DFT results

With hybrid DFT (HSE06), we obtain for Rb6OSe2 (space group P-3m1) a calculated minimum direct band gap of 2.68 eV and a calculated band gap with SOC of 2.66 eV. With DFT (r2SCAN), we obtain for CuFeGe (space group P4/nmm, No. 129) an optical absorption per unit volume of a small spherical particle in water between 400 and 700 nm of 15 μm²/μm³ and an optical absorption per unit volume of a small spherical particle in water between 700 and 1350 nm of 6.4 μm²/μm³. Calculations on In4PdIrY2 (space group Amm2, No. 38) with DFT (r2SCAN) yield an atomic volume of 21.9 Å^3/atom. Calculations on C26H26Br2O2P2 (space group P-1, No. 2) with hybrid DFT (HSE06) yield a calculated E_gap of 4.29 eV.